Calculated properties

Q: What does PBEsol+DMFT give for a (101)-oriented surface of MnAl (P4/mmm, No. 123) (d_slab = 12.8 Å)?
A: The long-time d-shell moment in the paramagnet (maximum over sites) is 2.855 Bohr magnetons and the maximum short-time (τ = 0) d-shell moment is 3.173 Bohr magnetons.

Q: What does PBEsol give for v_Rh^× (next to 2 Al and 10 Rh) in Rh7Al (Fm-3m, No. 225) (in the aluminum-rich limit, using a cell of 32 atoms)?
A: The defect formation energy is 1.82 eV.

Task: estimate the PBEsol result for a (001)-oriented surface of Ti2ZnO (Cmcm, No. 63) (d_slab = 6.2 Å).
Answer: near-Fermi-level density of states (DOS, window half-width ≈ 0.2 eV) 0.849 states/eV per atom

Task: estimate the r2SCAN+SOC result for a neutral Ru-on-Ir antisite in RuIr3O8 (R-3) (24-atom cell).
Answer: near-Fermi-level density of states (DOS, window half-width ≈ 0.4 eV) 0.568 states/eV per atom

Q: What does PET-OMat-S (machine-learned potential) give for Y2Co3Ge (P6_3/mmc, No. 194)?
A: The minimum optical phonon frequency ω_min at the Γ point (imaginary modes negative) is 72.87 1/cm.

Task: estimate the AM05 result for a neutral Sn vacancy (site 5 of 5) in La3ScSn12 (P4/mmm) (32-atom cell).
Answer: near-Fermi-level density of states (DOS, window half-width ≈ 0.4 eV) 0.558 states/eV per atom

Q: What does HISS give for a (101)-oriented surface of RhPt4Al5 (P4/m, No. 83) (d_slab = 11.3 Å)?
A: The computed band gap is 0.00 eV.

Task: estimate the RS-DDH result for AgGeAsO5 (C2/c).
Answer: computed widest band gap in the vicinity of the Fermi level 3.050 eV and computed occupied-unoccupied gap 3.050 eV

Q: What does HSE06 give for a film, in (10-10) orientation, of CuSe2 (with a thickness of about 10 Å)?
A: The work function φ is 5.37 eV.

Q: What does r2SCAN give for IrPtGe2Si2 (C2/m, No. 12)?
A: The V/N is 16.6 A^3/atom.

Q: What does PBEsol give for La2YLuO6 (R3, No. 146)?
A: The ΔE_f is -3.53 eV/atom.

Task: estimate the BEEF-vdW result for P_C (site 1 of 2) in ordered Ge0.5Si5.5C (R3m, No. 160) (1/6 substitution).
Answer: near-Fermi-level density of states (DOS, window half-width ≈ 0.4 eV) 0.112 states/eV per atom

Q: What does PET-OMAD-S (machine-learned potential) give for Be6Nb8V (P4/mbm, No. 127) (mid pair)?
A: The defect–defect interaction energy (negative if attractive) is 0.001 eV.

Q: What does r2SCAN give for a (101)-oriented surface of V2Ir3Zn (P4/mmm, No. 123) (d_slab = 10.7 Å)?
A: The near-Fermi-level density of states (DOS, window half-width ≈ 0.2 eV) is 0.745 states/eV per atom.

Q: What does PET-MAD-S 1.6 (machine-learned potential) give for a (100)-oriented surface of Ca2Pt2Sn (Immm, No. 71) (d_slab = 6.7 Å)?
A: The surface energy σ is 1.01 J/m^2.

Q: What does PBEsol give for a film, in (001) orientation, of Sc2TaNbGe2 (ca. 15 Å thick, outermost scandium exchanged for titanium)?
A: The near-Fermi-level density of states (DOS, window half-width ≈ 0.2 eV) is 1.081 states/eV per atom, the DOS spin polarization near E_F is 14.65 % and the largest local magnetic moment (spin contribution) is 0.437 Bohr magnetons.

Task: estimate the PBEsol result for Ba2HfZr2O8 (C2/m).
Answer: V/N 16.2 A^3/atom

Q: What does PBEsol give for Mn_Ti in β-Ti3Au (Pm-3n, No. 223) (1/24 substitution)?
A: The near-Fermi-level density of states (DOS, window half-width ≈ 0.4 eV) is 1.010 states/eV per atom, the DOS spin polarization near E_F is 0.41 %, the total spin magnetic moment of the cell is 0.721 Bohr magnetons and the largest local magnetic moment (spin contribution) is 1.794 Bohr magnetons.

Q: What does r2SCAN give for Sc4GaAl2N7 (Cm)?
A: The length of lattice vector a is 13.47 Å, the unit-cell edge length b is 3.071 Å and the lattice constant c is 7.537 Å.

Q: What does PBEsol give for Ru_Ta (6-fold site) in Ta4AlC3 MAX phase (dopant: Ru, 3.12%)?
A: The near-Fermi-level density of states (DOS, window half-width ≈ 0.4 eV) is 0.328 states/eV per atom.

Task: estimate the r2SCAN+SOC result for a (110)-oriented surface of La3Zn2Al (P4/mmm, No. 123) (d_slab = 5.2 Å).
Answer: surface energy σ 0.85 J/m^2

Q: What does PBEsol give for Ta_Nb in a sheet of NbAsSe5 (1/4 substitution) (remark: doubtful: the k-mesh, or the interpolation on it, may be too coarse)?
A: The work function φ is 4.76 eV.

Q: What does LDA give for a (11-20)-oriented surface of CuGeAsS (R3m, No. 160) (d_slab = 9.6 Å)?
A: The computed minimum direct band gap is 0.310 eV.

Q: What does r2SCAN+SOC give for v_Rh^× (next to 12 Rh) in Rh7Ga (Fm-3m, No. 225) (32-atom supercell)?
A: The near-Fermi-level density of states (DOS, window half-width ≈ 0.4 eV) is 1.027 states/eV per atom.

Task: estimate the rev-vdW-DF2 result for HfS2Cl2 (C2/m).
Answer: V/N 22.7 A^3/atom

Task: estimate the r2SCAN result for the (100) surface of Y2Ni2Cu3 (C2/m) (8.8 Å film).
Answer: computed band gap 0.00 eV

Q: What does LDA give for a (010)-oriented surface of Ca2Ni (Pnma, No. 62) (d_slab = 9.9 Å)?
A: The work function φ is 3.14 eV.

Q: What does HSE06 give for the (100) surface of HfMn4As2 (P42/mnm) (3.5 Å film)?
A: The near-Fermi-level density of states (DOS, window half-width ≈ 0.2 eV) is 0.414 states/eV per atom, the DOS spin polarization near E_F is -19.62 % and the largest local magnetic moment (spin contribution) is 4.155 Bohr magnetons.

Q: What does PBEsol give for O_i^× in AmCl3 (P6_3/m, No. 176) (24-atom supercell) (remark: doubtful)?
A: The near-Fermi-level density of states (DOS, window half-width ≈ 0.4 eV) is 1.614 states/eV per atom, the DOS spin polarization near E_F is 100 % and the total spin magnetic moment of the cell is 34 Bohr magnetons.

Task: estimate the r2SCAN result for LaCoNiAs2 (Cmme, No. 67).
Answer: length of lattice vector a 5.967 Å, unit-cell edge length b 5.976 Å and lattice constant c 9.399 Å

Q: What does PBEsol+D3(BJ) give for Si_N in Ga4NP2As (Cm, No. 8) (1/4 substitution) (remark: doubtful: it includes the strain energy of another functional's geometry)?
A: The substitution energy E_sub is 1.28 eV.

Task: estimate the r2SCAN result for Rh8CoNi (P2/m, No. 10).
Answer: near-Fermi-level density of states (DOS, window half-width ≈ 0.4 eV) 1.243 states/eV per atom, DOS spin polarization near E_F -6.74 % and largest local magnetic moment (spin contribution) 2.175 Bohr magnetons